NaLi3(NO3)4 in R32 by r²SCAN → valence-band separation E_v1 − E_v2 0.22 eV
Ag6CuF12 in R-3 by r²SCAN → modulus of rigidity (G) 14.9 GPa, Young's modulus 41.8 GPa, Poisson ratio 0.40, volumetric mass density 5.79 g/cm^3, incompressibility K 66.6 GPa, universal anisotropy index A^U 0.45
TlCaCrCl6 in P-31c by r2SCAN+U+rVV10 → formation energy -1.77 eV per atom
DyPt2Si2 in P4/nmm by r²SCAN → mean atoms-in-molecules (AIM) basin volume for Dy 15.8 Å³, mean atoms-in-molecules (AIM) basin volume for Pt 23.5 Å³, mean atoms-in-molecules (AIM) basin volume for Si 11.3 Å³
ZrTaW4 in F-43m by r²SCAN → EFG tensor eigenvalue V_zz for Zr 0.00 ×10²¹ V/m², EFG tensor eigenvalue V_zz for Ta 0.00 ×10²¹ V/m², EFG tensor eigenvalue V_zz for W -17.3 ×10²¹ V/m², EFG asymmetry parameter η at the W site 0.00
Rb4At3Br in Cmmm by r2SCAN+rVV10 → mean atomic volume 49.1 Å³ per atom
Y2TiAlN in P4/mmm by r²SCAN → mean atomic volume 19.4 Å³ per atom
SiPF in R3m by r2SCAN+rVV10 → electron mass m* in the basal (ab) plane 0.22 m_e, electron effective mass along [001] 17 m_e
TiCoIrAl in F-43m by r²SCAN → theoretical electronic band gap 0.00 eV
Y4Au3Sn in Pmm2 by r²SCAN → modulus of rigidity (G) 24.3 GPa, Young's modulus 66.2 GPa, Poisson ratio 0.36, volumetric mass density 8.89 g/cm^3, incompressibility K 78.3 GPa, universal anisotropy index A^U 3.1
Cs2HgUCl6 in P2_1/m by r2SCAN+rVV10 → net magnetic moment μ 0.20 Bohr magnetons per atom
Y3Bi2Se in P-3m1 by r2SCAN+rVV10 → unscreened Drude plasma frequency ħω_p 3.26 eV, lowest unscreened intraband plasma energy over electric-field directions 2.37 eV, lowest plasmon energy ħω_pl 15.17 eV, interband absorption onset energy 0.33 eV, solar-weighted absorptance of an optically thick sample 60 %, T_lum (film thickness 10 nm) 34 %